CrTaC in Cm was studied in r2SCAN meta-GGA, where its calculated band gap equals 0.00 eV. AlZnN in Pm was studied in r2SCAN meta-GGA, where its net magnetic moment μ equals 0.00 μ_B/atom. Within r2SCAN+rVV10, Mn$_3$ZnTe$_4$ in P4/nmm is found to have a bulk modulus of 20 GPa. Within PBEsol+DMFT at 600 K with U = 3.3 eV, cubic TcSrO$_3$ (u: 3.3, double counting: following, bands: pbesol, kelvin: 600) is found to have a magnetic-ion character at the poorer band edge in DMFT, set to 0 if gapless or if a wide band determines the gap of 70 %. Ti2Se5 in P-3m1 was studied in r2SCAN+rVV10, where its crystal density equals 5.20 g/cc, its ΔE vs. competing phases equals 33 meV/atom, its cohesive energy E$_c$ equals 4.42 eV atom⁻¹ and its density of states at the Fermi level equals 0.20 per eV per atom. NbAsS$_5$ in R3m was studied in r2SCAN+rVV10, where its heat of formation equals -0.35 eV atom⁻¹. ordered Ta$_{0.5}$Nb$_{0.5}$GeAs$_3$ in P2/m was studied in r2SCAN+rVV10, where its heat of formation equals -0.30 eV atom⁻¹. Within r2SCAN meta-GGA, Sc$_4$B$_3$Bi in P-6m2 (remark: the magnetic order is undecided) is found to have a largest site-resolved magnetic moment of 0.03 μ_B, a saturation magnetization of 0.01 T and a spin polarization ratio at the Fermi energy (absolute value) of 4 %. Within r2SCAN meta-GGA, TaZrB$_2$ in Pmn2$_1$ (no spin) is found to have a calculated band gap of 0.00 eV. Within r2SCAN meta-GGA, WReB4 in P-6m2 is found to have a crystal density of 12.31 g/cc, a ΔE vs. competing phases of 18 meV/atom, a cohesive energy E$_c$ of 7.11 eV atom⁻¹ and a density of states at the Fermi level of 0.26 per eV per atom. silicon nitride in Pnma was studied in r2SCAN meta-GGA, where its heat of formation equals -0.97 eV atom⁻¹. Experimentally, Si3N4 (β, P63) has a formation enthalpy of -827.8 kJ/mol. ReTi$_5$Ba$_2$O$_{14}$ in R-3m was studied in r2SCAN+U, where its net magnetic moment μ equals 0.00 μ_B/atom.